HSE06 run on (1 0 0)-oriented Li2KF3 surface (I4/mmm, No. 139), d_slab = 9.4 Å finished: surface formation energy = 0.41 J/m2
PBEsol run on CdSnAsSb (Cc), (010) surface, 13.4 Å film finished: surface formation energy = 0.48 J/m2
HSE06 run on ScGaO3 (P63/mmc), neutral Sc-on-Ga antisite, 30-atom cell finished: theoretical largest energy gap near the Fermi level = 4.069 eV, theoretical occupied-unoccupied gap = 4.069 eV
r2SCAN run on TbRuGa3 (Pm-3m), Cu substituting for Ru, 1 in 6 finished: largest local spin magnetic moment μ_spin = 6.017 Bohr magnetons
HSE06 run on VHf2S4Te2, v_S^{×} defect (next to 1 Hf and 2 V) in a sheet, 27-atom cell, μi = μi(pure element) (remark: doubtful: it includes the strain energy of another functional's geometry) finished: defect formation enthalpy ΔHf = 1.43 eV
PBEsol run on c-BN, F_i^{×} defect, supercell of 54 atoms finished: theoretical largest energy gap near the Fermi level = 2.283 eV, theoretical occupied-unoccupied gap = 0.572 eV [measured: undoped BN (cubic, F-43m): band gap 6.0 eV (uncertainty 0.5 eV, X-ray emission spectra)]
HISS run on (0 0 1)-oriented Sn2In3Ca3 surface (Cmcm, No. 63), d_slab = 16.3 Å finished: electronic density of states near the Fermi level (within about 0.2 eV) = 0.360 states/eV per atom
r2SCAN+rVV10 run on TiAg4Te4 (I-42m, No. 121), Bi_Ti defect, 1-in-4 replacement (remark: doubtful: it includes the strain energy of another functional's geometry) finished: substitution energy = 3.23 eV